Computed values

With DFT (PBE), we obtain for monoclinic TaNb₂VO₁₀ in #6 an average volume per atom of 13.8 Å3/atom. With PET-OMat-S (machine-learned potential), we obtain for monoclinic Hf₂Zr₅N₇ in #12 (C2/m order with 38% unlike pairs) an average volume per atom of 12.0 Å3/atom. Calculations on orthorhombic In₆P₅As in #21 with DFT (PBEsol) yield an average volume per atom of 25.8 Å3/atom. With PBE+D3(BJ), we obtain for TiSnS2Se2 in P2/m an average volume per atom of 21.9 Å3/atom.